DFT results

1. CsTbZnSe3 (cesium terbium zinc selenide) (space group Cmcm), point defect V_Se, site 8f at 0 0.38 0.56: r2SCAN+rVV10 with HSE06 band edges (remark: further charges may be stable; 4f levels left out) E(2+/+) - E_VBM 1.13 eV, E_CBM - E(2+/+) 1.86 eV, E(+/0) - E_VBM 1.23 eV, donor ionization energy (+/0) 1.76 eV
2. ordered Mg0.75Zn0.25O (space group P4/mmm), point defect V_O, site 1d at 0.5 0.5 0.5: DD-RSH-CAM E(2+/+) - E_VBM 3.36 eV, E_CBM - E(2+/+) 3.14 eV, E(+/0) - E_VBM 3.74 eV, donor ionization energy (+/0) 2.76 eV, acceptor ionization energy (0/-) 6.40 eV, E_CBM - E(0/-) 0.09 eV
3. YAuS2 (space group R-3m), Y vacancy: r2SCAN+rVV10 with HSE06 band edges (remark: further charges may be stable) ZPL energy for electron capture by the -2 charge state 1.52 eV, Franck–Condon shift for electron capture at charge -2 0.50 eV, average vibrational quantum for electron capture by a centre of charge -2 25 meV, lower-bound Huang-Rhys factor for capture of an electron by the defect with charge -2 20.1, classical electron capture barrier for charge state -2 0.51 eV, vertical emission energy for radiative electron capture by the -2 state 1.02 eV
4. AlYTeO6 (space group P-31c), point defect Sb_Te, in the growth that favours it most: r2SCAN with HSE06 band edges (remark: further charges may be stable) defect formation energy with E_F halfway between the VBM and CBM 0.48 eV
5. CuPt-ordered InAs0.5P0.5, (01-18) face, terminated by In2AsP over In2AsP, from the bulk band edges: r2SCAN+rVV10 E_vac − E_CBM 4.64 eV
6. ordered In0.2Al0.8Sb (space group Imm2), point defect O_Sb, site 2b at 0 0.5 0.22, in the growth that favours it most: r2SCAN+rVV10 with HSE06 band edges defect formation energy with E_F halfway between the VBM and CBM 2.29 eV
7. Ca3SeS2 (space group P-3m1), point defect Cl_S, in the growth that favours it most: r2SCAN with HSE06 band edges energy of formation for net charge +1 with the electron chemical potential at the VBM -2.78 eV, energy of formation for net charge 0 with the electron chemical potential at the VBM 0.28 eV
8. SrRuO3 (space group I4/mcm), (110) surface, ending in Sr2O2 over O: r2SCAN work function 2.20 eV; vs experiment: SrRuO3 (Pnma): work function = 5.3 eV
9. Cu2MgSiS4 (space group I-42m), S vacancy, in the growth that favours it most: r2SCAN with HSE06 band edges energy of formation for net charge +2 with the electron chemical potential at the VBM 1.31 eV, energy of formation for net charge +1 with the electron chemical potential at the VBM 2.29 eV, energy of formation for net charge 0 with the electron chemical potential at the VBM 2.48 eV, energy of formation for net charge -1 with the electron chemical potential at the VBM 4.86 eV, energy of formation for net charge -2 with the electron chemical potential at the VBM 7.41 eV, energy of formation for net charge -3 with the electron chemical potential at the VBM 11.08 eV
10. Pr2O2Te (space group I4/mmm), interstitial Pr: r2SCAN with HSE06 band edges non-4f unpaired-electron count for net charge +3 0.00, non-4f unpaired-electron count for net charge +2 1, non-4f unpaired-electron count for net charge +1 2, non-4f unpaired-electron count for net charge -1 2
11. zinc monoselenide (ZnSe), migration of the hydrogen interstitial, singly negative: HSE06 (remark: this method missed its lab check) migration energy E_m for 3D transport 1.08 eV
12. WSeS (space group P-6m2): r2SCAN+rVV10 cell volume per atom 19.3 Å^3/atom
13. hexagonal GST147, point defect V_Sb, site 2d at 1/3 2/3 0.15: HSE06 acceptor ionization energy (0/-) 0.00 eV, E_CBM - E(0/-) 0.51 eV, E(-/2-) - E_VBM 0.00 eV, E_CBM - E(-/2-) 0.51 eV, E(2-/3-) - E_VBM 0.00 eV, E_CBM - E(2-/3-) 0.51 eV
14. Ruddlesden–Popper Ti2Sr3O7 (space group I4/mmm), (001) face, terminated by O over Sr, from the bulk band edges: r2SCAN E_vac − E_CBM 1.61 eV
15. MgZn3S4 (space group P-43m), neutral S vacancy, S-rich: r2SCAN defect formation energy (no ionic relaxation) 4.64 eV, Δμ_tot 0.0 μ_B
16. SnRuTe (tin ruthenium telluride) (space group P21/c), (10-1) face, terminated by Sn over Te, from the bulk band edges: HSE06 IP 4.68 eV